Calculated properties

When Au on Si's site next to Ga on Si's site in diamond cubic Si (Fd-3m) (charge +1, spin 1/2, about Cs symmetry, nucleus: Ga with 3 Si at 2.39 to 2.40 Å and 1 Au at 2.64 Å, part of the defect, 4.08 Å from the atom with the most spin) is calculated with HSE06, the net unpaired spin inside the atomic Voronoi polyhedron is 0.012 electrons, the s-orbital spin population in the atom's PAW sphere is -0.002 electrons, the l = 1 component of the spin population in the atom's PAW sphere is 0.009 electrons and the atomic d spin population ρ$_{d}$ (PAW sphere) is 0.006 electrons.

We ran rev-vdW-DF2 on the reaction (CH3)2NNH2* → N(CH3)2* + NH2* on Ru(0001) precovered with 3.1 Me-amd per nm² (1.59 nm² cell, Me-amd: N,N'-dimethylacetamidinate) (remark: the barrier may be too high, as the path starts above the reactants' lowest state) and found that its N–N distance at the transition state (breaking bond) is 1.86 Å, its ν$_{imag}$ of the transition state (magnitude, slab frozen) is 410 cm-1, its net charge on the adsorbate at the saddle point (Bader partitioning) is -0.15 e and its ZPE correction to E$_{a}$,fwd is -0.04 eV.

When an O atom (bonded to 2 In and 2 Zn; 3.60 Å from the defect) at interstitial H (charge +1; as a hydroxyl; nearest metals Zn at 2.3 Å, Zn at 2.4 Å, In at 2.5 Å, Zn at 2.5 Å and Zn at 2.6 Å) in non-crystalline In-Zn oxide of metal composition In:Zn = 1:2 is calculated with r2SCAN (remark: such values missed their lab check; a learned potential made the glass), the oxygen-17 quadrupolar coupling C_Q is 2.50 MHz and the EFG tensor asymmetry is 0.85.

When an O atom (bonded to 2 In and 1 Ga; 2.92 Å from the defect) at an O vacancy holding one H (charge +1; as H on metal; the missing O was bonded to 1 In and 2 Ga; nearest metals Ga at 2.0 Å, In at 2.1 Å, Ga at 2.2 Å, Ga at 3.1 Å and In at 3.6 Å) in a-InGaZnO (In:Ga:Zn = 1:4:1) is calculated with r2SCAN (remark: not checked against measurements; a learned potential made the glass; without the cell's charged background, about 0.2 eV higher per unit of positive charge; with the core hole its sign may differ), the initial-state O 1s core-level binding energy shift relative to the O average in the defect-free film is 0.06 eV and the initial-state ΔBE(O 1s) vs. the same atom without the defect is 0.04 eV.

When a substitutional Si impurity at the Hf site (Si$_\text{Hf}$) in ZrHfO$_{4}$ (Pc) (net spin 0 μB at charge 0 and 1 μB at charge -1, in a metastable form at charge -1) is calculated with HSE06 (remark: it has rearranged away from the named sites; the host also self-traps holes; such values missed their lab check), the free-to-bound emission linewidth at 0 K (hole capture in charge state -1) is 0.55 eV.

When a substitutional Ta impurity at the Ga site (Ta$_\text{Ga}$) in ZB GaAs (charge +1, spin 1/2, about D2d symmetry, nucleus: As with 4 Ga at 2.45 to 2.46 Å, 4.7 Å from the atom with the most spin, mean of 8 alike) is calculated with DD-PBE0 on HSE06 geometries, the C$_{Q}$(⁷⁵As) is 6.42 MHz and the net unpaired spin inside the atomic Voronoi polyhedron is 0.002 electrons.

When interstitial Fe (Fe$_\text{i}$) in rutile SnO$_{2}$ (charge +2, 4 unpaired electrons, no free-carrier scattering, 1e20 defects/cm³, averaged over directions) is calculated with r2SCAN + T-matrix and Boltzmann transport (remark: this method missed its lab check on dopants that give free carriers; the defect's scattering is probably a little low; leaves out scattering by the defect's spin or reorientation), the κ$_{ph}$ at 300 K for a 20 nm phonon-boundary scattering length is 9.19 W/m·K, the κ$_{ph}$ at 300 K for a 100 nm phonon-boundary scattering length is 15.5 W/m·K and the κ$_{ph}$ at 300 K for a 1000 nm phonon-boundary scattering length is 23.5 W/m·K.

When the gas-phase dissociative electron attachment e⁻ + GeH3(NEt2) → GeH3⁻ + NEt2 is calculated with CCSD(T)//ωB97X-D3(BJ) (remark: not checked against measurements), the 0 K thermochemical threshold energy is 1.43 eV.

When a substitutional P impurity at the Ta site (P$_\text{Ta}$) in ferroelectric TaLiO$_{3}$ is calculated with DD-RSH-CAM, the P–O nearest-neighbour bond length for charge +4 is 1.51 Å, the P dopant offset from the lattice site at q = +4 is 0.71 Å, the P–O nearest-neighbour bond length for charge +2 is 1.51 Å, the P dopant offset from the lattice site at q = +2 is 0.74 Å, the P–O nearest-neighbour bond length for charge 0 is 1.51 Å and the P dopant offset from the lattice site at q = 0 is 0.58 Å.

We ran rev-vdW-DF2 on the reaction Rh(CH2CHCHCH2)(Cp)* → Rh(cyclo[CCHCHCHCH])(CH2CHCHCH2)* + H* on Rh(111) precovered with 7.6 CO per nm² (1.57 nm² cell) (remark: this method missed its lab check on clean surfaces' barriers; the barrier may be too low, as DFT didn't follow the whole path) and found that its apparent activation barrier, referenced to the gas-phase reactant is -1.76 eV and its difference in gas-referenced transition-state energy between the covered and clean surfaces (covered − clean) is 0.54 eV.

When Be on C's site next to Mg on C's site in C (Fd-3m) (charge +1, spin 1/2, about Cs symmetry, nucleus: C with 3 C at 1.48 to 1.52 Å and 1 Mg at 2.02 Å, with the most spin, mean of 2 alike) is calculated with DD-PBE0 on HSE06 geometries, the ¹³C Fermi contact term a is 71.6 MHz, the b(¹³C) (where A∥ = a + 2b) is 45.1 MHz and the net unpaired spin inside the atomic Voronoi polyhedron is 0.386 electrons.

When the reaction Si-O + NH3 → Si-NH2 + H-O of one molecule with one Si-O bond in SiOₓ (amorphous, x = 1.5, cell formula Si$_{44}$O$_{66}$) (at one 1.61 Å bond picked as typical, with the attacked Si bonded to 4 O, and the leaving O to 2 Si at an angle of 165° to the bond, in the product) is calculated with r2SCAN+rVV10 (remark: the glass is a bond-switching model; other bonds change too), the Bader charge on the attacked Si atom is 3.22 e, the partial charge (Bader) on the leaving O is -1.47 e, the Bader charge on the N atom of the molecule is -1.67 e and the Bader charge on the transferred H atom is 0.65 e.

We ran r2SCAN on W substituting for Mo at the (211) twin boundary in C11b MoSi2 (one solute atom per 0.85 nm²) (remark: not checked against measurements) and found that its solute binding energy at the most stable site relative to a substitutional site in bulk MoSi$_{2}$, negative if bound is 0.00 eV.

When aqueous Si–Si bond cleavage in SiH(SiH$_{3}$)F-SiH$_{3}$ (a cluster model of silicon) by H2O with the assistance of H$_{3}$PO$_{4}$ (3 further explicit waters, etchant at 1 mol/L, associative path) is calculated with ωB97M-V/C-PCM//B3LYP-D4 (remark: this method missed its lab check), the overall free-energy barrier ΔG‡ (25 °C, largest climb from the reactants or any earlier minimum) is 117.7 kJ mol⁻¹ and the log10(k$_{Eyring}$/s⁻¹) per bond at 25 °C with 1 mol/L etchant is -7.8.

When Ta on Hf's site next to interstitial H in HfO2 (Pca21) (charge -1, spin 1/2, about C1 symmetry, nucleus: Ta with 1 H at 1.82 Å and 7 O at 2.02 to 2.73 Å, part of the defect and with the most spin) is calculated with DD-PBE0 on HSE06 geometries (remark: transition-metal guests' couplings missed their lab check; the electron may be partly the host's own; the orbital term is left out, and may be large; the isotropic part lacks core polarization), the A$_{dip}$(¹⁸¹Ta) (A∥ = A$_{iso}$ + 2A_dip) is 54.2 MHz.

When the reaction Si-CH3 + HBr → Si-Br + CH4 of one molecule with one Si-CH3 bond in porous OSG (SiCOH) network of composition Si$_{27}$C$_{18}$O$_{45}$H$_{54}$ with three Si atoms for every two methyl groups (at one 1.84 Å bond picked for a low product, with the attacked Si bonded to 3 O and 1 C, and the leaving C to 3 H and 1 Si at angles of 110°, 111° and 111° to the bond, with the molecule beside it, before it reacts) is calculated with r2SCAN+rVV10 (remark: the glass is a bond-switching model), the separation between the Si under attack and the departing C is 1.85 Å, the distance between the attacked Si and the Br of the molecule is 4.81 Å, the interatomic distance between the reacting molecule's Br and the migrating H is 1.42 Å and the separation between the departing carbon and the hydrogen being transferred is 2.77 Å.

We ran PBEsol on In/Ta-substituted BaTiO$_{3}$ in the perovskite structure (1 Ti-site In and 1 Ti-site Ta per 8 f.u.) (lowest arrangement found, stress-free, space group Cm, pseudocubic axes a ≤ b ≤ c) (remark: the same calculation in PBEsol on the r2SCAN+rVV10 structure missed its lab check) and found that its optical relative permittivity parallel to a is 5.61, its ε$_{∞}$ (E ∥ b) is 5.61 and its electronic (ion-clamped) permittivity along c is 5.38.

We ran RPBE//rev-vdW-DF2 on H$_{2}$ on Al/Sc-terminated Al$_{3}$Sc(111) at an initial Al adatom coverage of 16.4 × 10¹⁴ cm⁻² (1.16 nm² cell) (remark: the same calculation in rev-vdW-DF2 missed its lab check on clean surfaces) and found that its adsorbate binding energy (negative = attractive) is 0.01 eV.

We ran LAK with a full core hole on r2SCAN geometries on an O atom (neighbours In at 2.08 Å (which has 5 O), In at 2.16 Å (5 O), In at 2.23 Å (5 O), In at 2.24 Å (4 O); 2.61 Å from the defect) at an O vacancy (charge 0; the missing O was bonded to 4 In; nearest metals In at 1.7 Å, In at 2.0 Å, In at 2.3 Å, In at 2.7 Å and In at 3.4 Å) in amorphous In2O3 (remark: such values missed their lab check; a learned potential made the glass) and found that its O K-edge XANES onset shift (same atom, with defect minus without) is -0.15 eV and its change in oxygen K-edge X-ray absorption centroid energy from that of the same atom without the defect is 0.17 eV.

When the reaction GaCH3(g) + H* → GaH(CH3)* (insertion in a surface bond) at a surface N atom on H/InN(000$\bar{1}$) (H on three top atoms in four, 1.30 nm² cell) is calculated with r2SCAN+rVV10, the R(Ga-N) in the transition-state geometry, new bond is 3.16 Å, the R(Ga-H) in the transition-state geometry, new bond is 1.76 Å, the TS bond length of the N–H bond that is cleaved is 1.57 Å and the lower limit of the transition-state imaginary frequency is 1120 cm-1.

We ran HSE06 on the hydrogen interstitial (H_i) in the vicinity of the bixbyite In$_{2}$O$_{3}$(001)–amorphous Al$_{2}$O$_{3}$ interface (2.1 Å into the amorphous Al2O3 from interface 1, bonded to 1 O at charge +1, bonded to 1 Al at charge -1) (remark: one site in one model) and found that its spin-only total magnetic moment of the supercell, charge state -1 is 0.00 Bohr magnetons, its length of the shortest bond formed by the H atom, with Al, charge state -1 is 1.647 Å and its intrinsic atomic orbital charge, H atom, q = -1 is -0.28 e.

We ran rev-vdW-DF2 on a 4-layer stack of MoSe2 in AbA BcB CbC BaB stacking (sites lettered from the bottom, anions in capitals) (remark: not checked against measurements; sensitive to the choice of valence shells) and found that its areal binding energy per interlayer interface is 22.73 meV Å⁻².

When the gas-phase protolysis Ti(OH)Br3 + H2O → Ti(OH)2Br2 + HBr is calculated with ωB97X-D3(BJ), the activation entropy at 298 K and 1 bar relative to the separated reactants on the singlet surface is -153.2 J/(mol K) and the ΔE$_{ZPE}$ (singlet TS minus separated reactants) is -6.6 kJ mol⁻¹.

We ran r2SCAN on an In atom (neighbours O at 2.13, 2.17, 2.25 and 2.34 Å; nearest metal Ga at 3.32 Å; 3.38 Å from the defect) with the most spin in its sphere at an O vacancy holding one H (charge 0; as H on metal; the missing O was bonded to 1 In and 2 Ga; nearest metals In at 2.1 Å, Ga at 2.1 Å, Ga at 2.2 Å, Ga at 3.1 Å and In at 3.4 Å) in non-crystalline In-Ga oxide of metal composition In:Ga = 1:1 (remark: not checked against measurements; a learned potential made the glass; this method's Ga and In couplings were 30 to 70% too small in two measured radicals; the isotropic part lacks core polarization; this form is never the stable one in HSE06) and found that its isotropic hyperfine constant A$_{iso}$ of ¹¹⁵In is 5966 MHz, its ¹¹⁵In A-tensor principal value (smallest by absolute value) is 5879 MHz, its intermediate-magnitude principal value of the ¹¹⁵In hyperfine tensor is 5884 MHz and its principal hyperfine parameter A$_{ii}$ of ¹¹⁵In (largest in magnitude) is 6136 MHz.

When Be on B's site next to O on N's site in h-BN (P63/mmc) (at the measured lattice, charge 0) is calculated with r2SCAN, the mean Bader charge per atom for 2 B atoms lying 1.9 Å from the defect center is 2.25 e, the mean Bader charge per atom for 2 N atoms lying 2.0 Å from the defect center is -2.26 e, the mean Bader charge per atom for 2 N atoms lying 2.6 Å from the defect center is -2.22 e, the mean Bader charge per atom for 2 B atoms lying 2.7 Å from the defect center is 2.22 e, the mean Bader charge per atom for 2 N atoms lying 3.1 Å from the defect center is -2.23 e and the mean Bader charge per atom for 2 B atoms lying 3.2 Å from the defect center is 2.22 e.

We ran HSE06 on r2SCAN geometries on an O atom (bonded to 3 Ga; 2.92 Å from the defect) at an O vacancy (charge 0; the missing O was bonded to 1 In and 2 Ga; nearest metals In at 1.4 Å, Ga at 1.5 Å, Ga at 2.5 Å, In at 3.4 Å and Ga at 3.6 Å) in non-crystalline In-Ga oxide of metal composition In:Ga = 1:5 (remark: such values missed their lab check; a learned potential made the glass) and found that its oxygen-17 quadrupolar coupling C_Q is 5.48 MHz.

We ran binary-encounter-Bethe (BEB) theory on G0W0 levels//ωB97X-D3(BJ) on gaseous GaCpMe2 (name: (cyclopentadienyl)dimethylgallium) (remark: not checked against measurements) and found that its peak position of the electron-impact ionization cross section is 71 eV.

When the reaction CoCp2(g) + 5 HCHO(g) → Co(s) + 5 C2H2(g) + 5 CO(g) + 5 H2(g) is calculated with ωB97M(2) with measured sublimation enthalpies (remark: the same calculation in ωB97M-V missed its lab check), the change in enthalpy on reaction, ΔH, at 298 K is 10.29 eV.

We ran r2SCAN + T-matrix and Boltzmann transport on interstitial Cl in zinc-blende BP (F-43m) (charge +1, no free-carrier scattering, 1e20 defects/cm³) (remark: this method missed its lab check on dopants that give free carriers) and found that its κ$_{ph}$ at 300 K for a 20 nm phonon-boundary scattering length is 26.7 W/m·K, its κ$_{ph}$ at 300 K for a 100 nm phonon-boundary scattering length is 59.6 W/m·K and its κ$_{ph}$ at 300 K for a 1000 nm phonon-boundary scattering length is 108 W/m·K.

When Al on Ga's site with added H (charge +1; 6.3 Å into the amorphous InGaZnO4 from the interface; nearest its centre are O at 1.1 Å, H at 1.3 Å and Al at 1.3 Å) in a stack of a-SiO$_{2}$ on a-InGaZnO$_{4}$ (model 2) is calculated with PBEsol on HSE06 geometries (remark: atoms' shifts narrowly missed their lab check; one small model of the interface; includes a wider rearrangement of the stack), the defect-induced initial-state ΔE$_{B}$(O 1s) for one atom at a distance of 1.1 Å from the defect center is -0.27 eV, the defect-induced initial-state ΔE$_{B}$(O 1s) for one atom at a distance of 2.0 Å from the defect center is -0.23 eV, the defect-induced initial-state ΔE$_{B}$(O 1s) for one atom at a distance of 2.1 Å from the defect center is 0.92 eV, the defect-induced initial-state ΔE$_{B}$(O 1s) for one atom at a distance of 2.4 Å from the defect center is -0.31 eV, the defect-induced initial-state ΔE$_{B}$(Zn 2p) for one atom at a distance of 2.6 Å from the defect center is 0.20 eV and the defect-induced initial-state ΔE$_{B}$(In 3d) for one atom at a distance of 2.8 Å from the defect center is 0.22 eV.

We ran PBEsol + harmonic transition-state theory on rescaled r2SCAN geometries and vibrations on Cl hopping between interstitial positions in hexagonal AlTi$_{2}$C (P6$_{3}$/mmc) (in the fastest direction, within the (001) plane) (remark: not checked against measurements; one saddle of the network is mostly a move of host atoms, with an assumed prefactor; a lower path may have been missed; most of the impurity would be trapped at vacancies, so a measured diffusivity would be lower) and found that its log₁₀[D(100 °C)/(m² s⁻¹)] is -19.5, its log₁₀[D(400 °C)/(m² s⁻¹)] is -13.2, its log₁₀[D(800 °C)/(m² s⁻¹)] is -10.3, its Arrhenius activation energy E$_{a}$ of diffusion at 400 °C is 1.04 eV and its log₁₀[D₀/(m² s⁻¹)] at 400 °C is -5.5.

When a Si–O defect pair (Si$_\text{Ga}$–O$_\text{i}$) in beta-Ga$_{2}$O$_{3}$ (charge +1, at a 4-fold site of Ga and a 3-fold site of O, Cs symmetry, local vibrational mode: the highest of 5, mainly a stretch of O-O) is calculated with RPBE at r2SCAN's lattice (remark: its lab check passed, but had no case like this), the harmonic wavenumber is 1018 cm-1.